monoclinic erbium nickel silicide (Er3NiSi3) in C2/m, #12 was studied in DFT (r2SCAN), where its interband ε_2 at 3 eV equals 13 and its interband ε_2 at 5 eV equals 9.3.

rhombohedral BaPdAgAu intermetallic in R3m, #160 was studied in DFT (r2SCAN), where its interband ε_2 at 3 eV equals 7.3 and its interband ε_2 at 5 eV equals 4.1.

tetragonal Ga2Ir2TaTiLi2 in P-4m2, #115 was studied in DFT (r2SCAN), where its interband ε_2 at 3 eV equals 19 and its interband ε_2 at 5 eV equals 17.

Within DFT (r2SCAN), Ca7Rh2Au2 in Imm2 is found to have an interband ε_2 at 3 eV of 7.1 and an interband ε_2 at 5 eV of 3.2.

orthorhombic Y3Ru intermetallic in Pnma, #62 was studied in DFT (r2SCAN), where its interband ε_2 at 0.5 eV equals 67, its interband ε_2 at 0.75 eV equals 46, its interband ε_2 at 1 eV equals 35, its interband ε_2 at 1.25 eV equals 23, its interband ε_2 at 1.5 eV equals 21 and its interband ε_2 at 2 eV equals 20.

Within DFT (r2SCAN), tetragonal MgHf2Zn3 intermetallic in P4/mmm, #123 is found to have an interband ε_2 at 3 eV of 17 and an interband ε_2 at 5 eV of 6.3.

tetragonal Nb8Pd intermetallic in I4/mmm, #139 was studied in DFT (r2SCAN), where its interband ε_2 at 0.5 eV equals 118, its interband ε_2 at 0.75 eV equals 96, its interband ε_2 at 1 eV equals 70, its interband ε_2 at 1.25 eV equals 49, its interband ε_2 at 1.5 eV equals 37 and its interband ε_2 at 2 eV equals 25.

Within DFT (r2SCAN), cubic Sc2IrPd intermetallic in Fm-3m, #225 is found to have an interband ε_2 at 3 eV of 7.0 and an interband ε_2 at 5 eV of 15.

Within DFT (r2SCAN), YNb2Co2 in I4/mmm is found to have an interband ε_2 at 0.5 eV of 21, an interband ε_2 at 0.75 eV of 26, an interband ε_2 at 1 eV of 27, an interband ε_2 at 1.25 eV of 23, an interband ε_2 at 1.5 eV of 21 and an interband ε_2 at 2 eV of 20.

orthorhombic Mg5Cu6Zn intermetallic in Immm, #71 was studied in DFT (r2SCAN), where its interband ε_2 at 3 eV equals 5.6 and its interband ε_2 at 5 eV equals 3.3.

hexagonal dysprosium manganese copper phosphide (Dy2Mn3Cu9P7) in P-6, #174 was studied in DFT (r2SCAN), where its interband ε_2 at 0.5 eV equals 15, its interband ε_2 at 0.75 eV equals 15, its interband ε_2 at 1 eV equals 19, its interband ε_2 at 1.25 eV equals 19, its interband ε_2 at 1.5 eV equals 21 and its interband ε_2 at 2 eV equals 22.

Within DFT (r2SCAN), orthorhombic MgPd5Pt2 intermetallic in Pbam, #55 is found to have an interband ε_2 at 3 eV of 10 and an interband ε_2 at 5 eV of 4.7.

monoclinic BiSc4AsSe2 in P2/m, #10 was studied in DFT (r2SCAN), where its interband ε_2 at 0.5 eV equals 9.8, its interband ε_2 at 0.75 eV equals 5.8, its interband ε_2 at 1 eV equals 10, its interband ε_2 at 1.25 eV equals 9.1, its interband ε_2 at 1.5 eV equals 8.9 and its interband ε_2 at 2 eV equals 9.0.

Within DFT (r2SCAN), MgPd4Pt2 in C2/m is found to have an interband ε_2 at 0.5 eV of 174, an interband ε_2 at 0.75 eV of 94, an interband ε_2 at 1 eV of 66, an interband ε_2 at 1.25 eV of 47, an interband ε_2 at 1.5 eV of 35 and an interband ε_2 at 2 eV of 20.

CoAl4 in Cmmm was studied in DFT (r2SCAN), where its interband ε_2 at 0.5 eV equals 16, its interband ε_2 at 0.75 eV equals 33, its interband ε_2 at 1 eV equals 33, its interband ε_2 at 1.25 eV equals 23, its interband ε_2 at 1.5 eV equals 31 and its interband ε_2 at 2 eV equals 32.

Within DFT (r2SCAN), orthorhombic magnesium ruthenium iridium phosphide (Mg2RuIrP2) in Ibam, #72 is found to have an interband ε_2 at 3 eV of 12 and an interband ε_2 at 5 eV of 8.1.

Within DFT (r2SCAN), orthorhombic SnY4AsS2 in Imma, #74 is found to have an interband ε_2 at 3 eV of 8.7 and an interband ε_2 at 5 eV of 7.0.

orthorhombic scandium platinum phosphide (Sc2PtP) in Amm2, #38 was studied in DFT (r2SCAN), where its interband ε_2 at 0.5 eV equals 12, its interband ε_2 at 0.75 eV equals 21, its interband ε_2 at 1 eV equals 13, its interband ε_2 at 1.25 eV equals 14, its interband ε_2 at 1.5 eV equals 16 and its interband ε_2 at 2 eV equals 15.

tetragonal Mg5Ag4Bi intermetallic in P4/mmm, #123 was studied in DFT (r2SCAN), where its interband ε_2 at 0.5 eV equals 142, its interband ε_2 at 0.75 eV equals 87, its interband ε_2 at 1 eV equals 47, its interband ε_2 at 1.25 eV equals 28, its interband ε_2 at 1.5 eV equals 21 and its interband ε_2 at 2 eV equals 15.

Within DFT (r2SCAN), LaPtGe in P-6m2 is found to have an interband ε_2 at 3 eV of 8.6 and an interband ε_2 at 5 eV of 7.9.

tetragonal Rh2CuGa intermetallic in P4/mmm, #123 was studied in DFT (r2SCAN), where its interband ε_2 at 3 eV equals 14 and its interband ε_2 at 5 eV equals 5.2.

rhombohedral plutonium platinum hydride (PuPtH6) in R-3m, #166 was studied in DFT (r2SCAN), where its interband ε_2 at 0.5 eV equals 26, its interband ε_2 at 0.75 eV equals 23, its interband ε_2 at 1 eV equals 13, its interband ε_2 at 1.25 eV equals 8.7, its interband ε_2 at 1.5 eV equals 4.8 and its interband ε_2 at 2 eV equals 2.7.

tetragonal strontium calcium palladium arsenide (Sr2CaPd4As3) in P-4m2, #115 was studied in DFT (r2SCAN), where its interband ε_2 at 3 eV equals 12 and its interband ε_2 at 5 eV equals 5.8.

orthorhombic Ti3Mo2Pt intermetallic in Cmmm, #65 was studied in DFT (r2SCAN), where its interband ε_2 at 0.5 eV equals 94, its interband ε_2 at 0.75 eV equals 63, its interband ε_2 at 1 eV equals 61, its interband ε_2 at 1.25 eV equals 46, its interband ε_2 at 1.5 eV equals 32 and its interband ε_2 at 2 eV equals 25.